Computed values

- ordered Hf0.5Ti2.5WZn2 (space group I4/mmm): AM05 average DOS within approximately ±0.4 eV of the Fermi level 0.869 states/eV per atom
- ordered Ta0.5Nb0.5WMo4 (space group P-1), biaxial ε∥ = -1.2%, (100) plane: HSE06 hybrid DFT average DOS within approximately ±0.4 eV of the Fermi level 0.381 states/eV per atom, E_strain 7.181 meV/atom, average in-plane stress (tensile positive) -6.232 GPa
- GaIrFeTi (space group F-43m): DFT (PBEsol) average DOS within approximately ±0.4 eV of the Fermi level 0.353 states/eV per atom
- AlTl2La3 (space group C2/m): DFT-LDA average DOS within approximately ±0.4 eV of the Fermi level 0.791 states/eV per atom
- Sn2ReZrS8 (space group C2/m): r2SCAN meta-GGA average DOS within approximately ±0.4 eV of the Fermi level 0.466 states/eV per atom
- Sc4Bi2AsTe (space group Cmmm): DFT (PBEsol) average DOS within approximately ±0.4 eV of the Fermi level 0.395 states/eV per atom, polycrystalline shear modulus in the Voigt-Reuss-Hill approximation 40.53 GPa, E_Hill 102.3 GPa, maximum zone-centre vibrational frequency of the computational cell 251.9 cm⁻¹, ΔH_mix relative to Sc4Bi3Te (Cmmm) and Sc4As3Te (Cmmm) 16.83 meV/atom, ν (Hill average) 0.262
- VTa5 (space group P2/m): mBEEF average DOS within approximately ±0.4 eV of the Fermi level 1.382 states/eV per atom
- MoNbTi2N2 (space group P4mm): HSE06 hybrid DFT average DOS within approximately ±0.4 eV of the Fermi level 0.360 states/eV per atom, maximum zone-centre vibrational frequency of the computational cell 695.3 cm⁻¹
- ordered WVS0.5Se3.5 (space group P3m1): PBEsol+SOC average DOS within approximately ±0.4 eV of the Fermi level 0.308 states/eV per atom, maximum local spin moment 0.823 μ_B, maximum on-site orbital magnetic moment (absolute value) 0.008 μ_B
- Pb5SnS5Te (space group P3m1): WC average DOS within approximately ±0.4 eV of the Fermi level 0.087 states/eV per atom
- ordered La3AsSe1.5S0.5 (space group C2): BLYP average DOS within approximately ±0.4 eV of the Fermi level 0.528 states/eV per atom
- L12 InNi3: AM05 average DOS within approximately ±0.4 eV of the Fermi level 1.191 states/eV per atom, spin polarization ratio near the Fermi energy -28.91 %, maximum local spin moment 0.248 μ_B
- ordered RuRh2In2.5Ga0.5 (space group I4mm): DFT (PBEsol) average DOS within approximately ±0.4 eV of the Fermi level 0.427 states/eV per atom, polycrystalline shear modulus in the Voigt-Reuss-Hill approximation 75.76 GPa, E_Hill 199.8 GPa, maximum zone-centre vibrational frequency of the computational cell 233.1 cm⁻¹, ΔH_mix relative to RuRh2Ga3 (P4/mmm) and RuRh2In3 (P4/mmm) 22.26 meV/atom, ν (Hill average) 0.319
- Bi2Sn6Au3Sb (space group C2/m): WC average DOS within approximately ±0.4 eV of the Fermi level 0.492 states/eV per atom
- Ga2Cd (space group I41/amd): HISS average DOS within approximately ±0.4 eV of the Fermi level 0.338 states/eV per atom
- Ag2MgCa3 (space group P4/mmm): DFT-LDA average DOS within approximately ±0.4 eV of the Fermi level 0.741 states/eV per atom
- hcp Sc (space group P63/mmc): r2SCAN meta-GGA average DOS within approximately ±0.4 eV of the Fermi level 1.686 states/eV per atom, Drude ħω_p (rms average over x, y and z) 3.784 eV, intraband plasma frequency ωp (E ∥ ab) 3.069 eV, ħω_p,c 4.910 eV, ⟨ρλ⟩ (orientational average) 9.094 10⁻¹⁶ Ω m², in-plane ρλ product 15.04 10⁻¹⁶ Ω m²
- Pd2NiNb3Ti6 (space group Cmmm), [100]–[001] shear strain: +1.12%: optB86b-vdW average DOS within approximately ±0.4 eV of the Fermi level 1.068 states/eV per atom
- BaPbMo2O6 (space group Fm-3m): HSE06 hybrid DFT average DOS within approximately ±0.4 eV of the Fermi level 0.321 states/eV per atom, maximum zone-centre vibrational frequency of the computational cell 599.2 cm⁻¹
- Fe3N2 (space group I4/mmm), +1.5% strain applied along the [100] axis: HSE06 hybrid DFT (remark: not the ground state) average DOS within approximately ±0.4 eV of the Fermi level 0.326 states/eV per atom, maximum local spin moment 3.765 μ_B, E_strain 2.039 meV/atom, σ (uniaxial, tension positive) 3.890 GPa
- YCuTe2O8 (space group P-1): AM05 average DOS within approximately ±0.4 eV of the Fermi level 0.229 states/eV per atom
- Hg4Ce3Sr (space group Im-3m): HISS average DOS within approximately ±0.4 eV of the Fermi level 0.700 states/eV per atom, spin polarization ratio near the Fermi energy 11.60 %, maximum local spin moment 1.034 μ_B
- MoZrSe4 (space group Pmmn), lattice parameters set to ZrMoS4 values: vdW-DF2 average DOS within approximately ±0.4 eV of the Fermi level 0.583 states/eV per atom
- BaCuGe3 (space group Fmm2): r2SCAN meta-GGA average DOS within approximately ±0.4 eV of the Fermi level 0.230 states/eV per atom